DFT results

orthorhombic HfCuGe (Pnma)
functional: r²SCAN
density: 11.13 g/cm³
energy above competing phases: 14 meV/atom
cohesive energy: 5.28 eV/atom
states at Fermi level: 0.39 per eV per atom

orthorhombic Sc2NiSi (Amm2)
functional: r²SCAN
bulk modulus: 99 GPa

orthorhombic NbSeS (Pnma)
functional: r²SCAN+D4
remark: the magnetic order is undecided
largest atomic moment: 0.46 μB
magnetisation: 0.15 T
size of the spin polarisation at Fermi level: 69 %
lead of parallel spins over the best other order: 0.0 meV per magnetic atom

monoclinic ordered CdSiAs0.5P1.5 (C2)
functional: r²SCAN+rVV10
density: 4.30 g/cm³
energy above competing phases: 3 meV/atom
cohesive energy: 3.50 eV/atom

Cd4Te6O13Cl6 (P-1)
functional: r²SCAN+rVV10
bulk modulus: 39 GPa

monoclinic Mg16Ag24Ga8F (P2/m), spin-paired calculation
functional: r²SCAN
density: 6.93 g/cm³
cohesive energy: 2.63 eV/atom
states at Fermi level: 0.237 per eV per atom

Cr3AlC2 MAX phase (P6_3/mmc), spin-paired calculation
functional: r²SCAN
theoretical band gap: 0.00 eV

tetragonal KInTe2 (I4/mcm)
functional: HSE06
theoretical band gap: 1.81 eV

tetragonal SrPd2Ga2 (P4/nmm)
functional: r²SCAN
net moment: 0.00 μB/atom

galaxite (manganese aluminate)
functional: r²SCAN, with the LDA for the positron
positron lifetime in the perfect crystal: 147 ps

hexagonal Sc6RuBi2 (P-62m)
functional: r²SCAN+rVV10
volume: 22.9 Å³/atom

Be2GeSiN4 (I-4)
functional: HSE06
theoretical least direct gap: 4.83 eV
density: 4.17 g/cm³
energy above competing phases: 8 meV/atom

cubic MoGe63 (P-43m)
functional: r²SCAN
bulk modulus: 71 GPa

Au2TeS (Cm)
functional: r²SCAN
density: 8.87 g/cm³
energy above competing phases: 19 meV/atom
cohesive energy: 3.12 eV/atom

rock-salt ScS (Fm-3m)
functional: PBEsol
bulk modulus: 111 GPa

orthorhombic CuZn3InS5 (C222_1)
functional: r²SCAN+rVV10
volume: 20.0 Å³/atom

alpha-germanium monosulfide, copper atom occupying a germanium lattice site
functional: the study of a defect (r²SCAN+rVV10, against HSE06's band edges)
defect's formation energy in mid-gap, under the growth that favours it: 0.37 eV

monoclinic CuGeSiP3 (Cm)
functional: r²SCAN+rVV10
bulk modulus: 100 GPa

(211)-oriented tetragonal Ta4CoBe surface (P4/mcc)
functional: the study of adsorption in HSE06 (starting from r²SCAN's structures)
adsorption energy of O by HSE06: -2.816 eV

Er2TeS2 (Immm)
functional: the study of doping limits (r²SCAN+rVV10, against HSE06's band edges)
n-type doping limit below the conduction-band bottom: -0.28 eV
p-type doping limit above the valence-band top: 0.67 eV

2H-SnS2 (P-3m1)
functional: vdW-DF-cx
net moment: 0.00 μB/atom

zinc-blende indium arsenide (F-43m)
functional: RPA on RPBE's orbitals, for r²SCAN+rVV10's lowest face
surface energy by the RPA: 0.68 J/m²

tetragonal NaSr2 (I4/mmm)
functional: r²SCAN
theoretical band gap: 0.00 eV

(001)-oriented tetragonal Ba2MoO4 surface (I4/mmm)
functional: the study of adsorption in HSE06+D4 (starting from r²SCAN's structures)
adsorption energy of CO by HSE06+D4: -0.86 eV